orthorhombic ZnPdRhCa2 (space group Imm2) was studied in r2SCAN, where its density of electronic states at εF equals 0.35 per eV per atom. trigonal RhCoAcO6 (space group P312) was studied in r²SCAN+U shifted to the HSE06 gap, where its computed absorption edge offset above Eg equals 0.35 eV, its direct absorption onset at α = 10 μm⁻¹ equals 1.27 eV, its direct absorption coefficient at 589 nm equals 26 per μm and its limiting efficiency of a 0.5-micrometre-thick solar cell based on the direct absorption spectrum equals 19.1 %. monoclinic NbFeO3F (space group P21/m) was studied in r²SCAN+U, where its mean Bader basin volume V_Bader of Fe equals 10.4 Å3, its mean Bader basin volume V_Bader of Nb equals 9.4 Å3, its mean Bader basin volume V_Bader of O equals 13.9 Å3 and its mean Bader basin volume V_Bader of F equals 13.3 Å3. Within r2SCAN, tetragonal Zn4Ru (space group I4/m) is found to have an optical reflectivity R at 450 nm of 53 %, an optical reflectivity R at 550 nm of 54 %, an optical reflectivity R at 633 nm of 54 % and an optical reflectivity R at 650 nm of 55 %. Within r2SCAN, tetragonal ZnIr2ZrLa (space group I-4m2) is found to have an Ir 5d orbital occupancy per atom of 8.1, a DOS-weighted average of E − EF over occupied Ir 5d states of -2.72 eV, a Zn 3d orbital occupancy per atom of 9.9 and a DOS-weighted average of E − EF over occupied Zn 3d states of -7.12 eV. Within r²SCAN shifted to the HSE06 gap, monoclinic MoO5Te (space group Cc) is found to have a direct absorption onset at α = 1 μm⁻¹ of 3.39 eV, a computed absorption edge offset above Eg of 0.16 eV, a direct absorption onset at α = 10 μm⁻¹ of 3.58 eV, a direct absorption coefficient at 589 nm of 0.00 per μm and a limiting efficiency of a 0.5-micrometre-thick solar cell based on the direct absorption spectrum of 1.8 %. La2YBi3 (space group P-3m1) was studied in r²SCAN+rVV10, where its Re(ε) at 633 nm equals 10 and its Im(ε) at 633 nm equals 11. Sr3NiInO6 (space group C2/c) was studied in r²SCAN+U, where its shortest Ni–O bond length equals 1.92 Å, its shortest In–O bond length equals 2.15 Å and its shortest Sr–O bond length equals 2.48 Å.